Simulation summary

DD-RSH-CAM run on cubic ordered ZnSe0.25S0.75 in P-43m, vanadium dopant on a zinc site, ordered phase of the alloy finished: V–S nearest-neighbour bond length for charge +1 = 2.32 Å, V displacement from the ideal lattice site, charge state +1 = 0.02 Å, V–S nearest-neighbour bond length for charge 0 = 2.41 Å, V displacement from the ideal lattice site, charge state 0 = 0.17 Å